Computed values

With r2SCAN+U, we obtain for triclinic Ni21OsO22 in #2 a net magnetic moment μ of 0.05 Bohr magnetons per atom. Calculations on orthorhombic Ta4GaC2 in #63 with r2SCAN meta-GGA yield a net magnetic moment μ of 0.00 Bohr magnetons per atom. Calculations on NdFe2Si2 in I4/mmm with r2SCAN meta-GGA (remark: 4f moments left out) yield a net magnetic moment μ of 1.02 Bohr magnetons per atom. Calculations on cubic NaBaAlWO6 in #216 with r2SCAN meta-GGA yield a net magnetic moment μ of 0.00 Bohr magnetons per atom. Calculations on orthorhombic BaTe2O6 in #63 with r2SCAN meta-GGA yield a net magnetic moment μ of 0.00 Bohr magnetons per atom. With r2SCAN meta-GGA, we obtain for hexagonal KLi6Ti8B24 in #191 a net magnetic moment μ of 0.00 Bohr magnetons per atom. With r2SCAN meta-GGA, we obtain for Sr3Cu3Mn2O4S3 in Pmm2 a net magnetic moment μ of 0.00 Bohr magnetons per atom. Calculations on tetragonal NdZnAl3 in #107 with r2SCAN meta-GGA (remark: 4f moments left out) yield a net magnetic moment μ of 0.00 Bohr magnetons per atom. With r2SCAN meta-GGA, we obtain for orthorhombic TaWFeCoGeSi in #25 a net magnetic moment μ of 0.00 Bohr magnetons per atom. With r2SCAN meta-GGA, we obtain for tetragonal Sc7Pd40BeSn8 in #139 a net magnetic moment μ of 0.00 Bohr magnetons per atom. Calculations on monoclinic Hf2ON2 in #15 with r2SCAN meta-GGA yield a net magnetic moment μ of 0.00 Bohr magnetons per atom. With r2SCAN meta-GGA, we obtain for hexagonal Li4Sr4Sb3As in #194 a net magnetic moment μ of 0.00 Bohr magnetons per atom.